LaAuBi in #12 by r2SCAN+rVV10 → plasma frequency 1.96 eV, rms Fermi velocity 3.51 ×10⁵ m/s, resistivity times mean free path 51.9 ×10⁻¹⁶ Ω m², lowest plasma frequency 1.56 eV, highest plasma frequency 2.39 eV, resistivity times mean free path along best axis 38.9 ×10⁻¹⁶ Ω m²
Nd2Fe12P7 in #174 by r²SCAN → plasma frequency 0.95 eV, rms Fermi velocity 0.95 ×10⁵ m/s, resistivity times mean free path 57.1 ×10⁻¹⁶ Ω m², lowest plasma frequency 0.84 eV, highest plasma frequency 1.13 eV, resistivity times mean free path along best axis 41.4 ×10⁻¹⁶ Ω m²
La2Ni3AuGa4 in #115 by r²SCAN → plasma frequency 4.26 eV, rms Fermi velocity 4.17 ×10⁵ m/s, resistivity times mean free path 11.8 ×10⁻¹⁶ Ω m², lowest plasma frequency 3.17 eV, highest plasma frequency 4.72 eV, resistivity times mean free path along best axis 9.60 ×10⁻¹⁶ Ω m²
ScPdCuIn in #216 by r²SCAN → plasma frequency 5.22 eV, rms Fermi velocity 5.89 ×10⁵ m/s, resistivity times mean free path 11.0 ×10⁻¹⁶ Ω m²
CaMg6Zn2 in #123 by r²SCAN → plasma frequency 6.76 eV, rms Fermi velocity 9.42 ×10⁵ m/s, resistivity times mean free path 10.5 ×10⁻¹⁶ Ω m², lowest plasma frequency 6.61 eV, highest plasma frequency 6.83 eV, resistivity times mean free path along best axis 10.2 ×10⁻¹⁶ Ω m²
NbMo7 in P4/mmm by r²SCAN → plasma frequency 6.70 eV, rms Fermi velocity 7.86 ×10⁵ m/s, resistivity times mean free path 9.39 ×10⁻¹⁶ Ω m², lowest plasma frequency 6.69 eV, highest plasma frequency 6.73 eV, resistivity times mean free path along best axis 9.29 ×10⁻¹⁶ Ω m²
Fe2Pd6Au in #12 by r²SCAN → plasma frequency 4.57 eV, rms Fermi velocity 4.31 ×10⁵ m/s, resistivity times mean free path 14.4 ×10⁻¹⁶ Ω m², lowest plasma frequency 4.07 eV, highest plasma frequency 5.13 eV, resistivity times mean free path along best axis 12.6 ×10⁻¹⁶ Ω m²
Ca3Ni2Cu2Sb4 in P-3m1 by r²SCAN → plasma frequency 3.16 eV, rms Fermi velocity 4.33 ×10⁵ m/s, resistivity times mean free path 23.6 ×10⁻¹⁶ Ω m², lowest plasma frequency 0.60 eV, highest plasma frequency 3.85 eV, resistivity times mean free path along best axis 16.1 ×10⁻¹⁶ Ω m²
La3Mg2Sb6 in #12 by r2SCAN+rVV10 → plasma frequency 3.59 eV, rms Fermi velocity 11.8 ×10⁵ m/s, resistivity times mean free path 46.0 ×10⁻¹⁶ Ω m², lowest plasma frequency 0.49 eV, highest plasma frequency 4.40 eV, resistivity times mean free path along best axis 30.6 ×10⁻¹⁶ Ω m²
Mg2Pd3Sn3 in #193 by r²SCAN → plasma frequency 5.11 eV, rms Fermi velocity 7.53 ×10⁵ m/s, resistivity times mean free path 15.2 ×10⁻¹⁶ Ω m², lowest plasma frequency 4.87 eV, highest plasma frequency 5.23 eV, resistivity times mean free path along best axis 14.8 ×10⁻¹⁶ Ω m²
La4NiFe3O12 in #2 by r2SCAN+U → plasma frequency 0.95 eV, rms Fermi velocity 2.38 ×10⁵ m/s, resistivity times mean free path 150 ×10⁻¹⁶ Ω m², lowest plasma frequency 0.85 eV, highest plasma frequency 1.05 eV, resistivity times mean free path along best axis 141 ×10⁻¹⁶ Ω m²
PdF3 (palladium trifluoride) in #150 by r²SCAN → plasma frequency 1.59 eV, rms Fermi velocity 2.47 ×10⁵ m/s, resistivity times mean free path 51.4 ×10⁻¹⁶ Ω m², lowest plasma frequency 1.47 eV, highest plasma frequency 1.81 eV, resistivity times mean free path along best axis 42.0 ×10⁻¹⁶ Ω m²